short-circuited stack of SrO-terminated SrRuO₃(001) bottom electrode, tetragonal P4mm BaTiO₃ (001) film and Pt(001) top electrode, 17 cation planes thick, ending in TiO2, cubic perovskite SrRuO3 and fcc Pt strained to fit the film, abrupt single-domain model, polarized away from the top interface, reached by spontaneous reversal from the opposite polarity, at the interface that the polarization points toward by r²SCAN+rVV10 (remark: not checked against measurements) → Ti(film)–Sr(electrode) contacts per unit interface area 25.4 per nm², minimum d(Ti–Sr) across the interface (film Ti, electrode Sr) 3.41 angstrom, average contact length d_avg from titanium in the film to strontium in the electrode 3.41 angstrom, Ba(film)–Sr(electrode) contacts per unit interface area 6.4 per nm², minimum d(Ba–Sr) across the interface (film Ba, electrode Sr) 3.99 angstrom, average contact length d_avg from barium in the film to strontium in the electrode 3.99 angstrom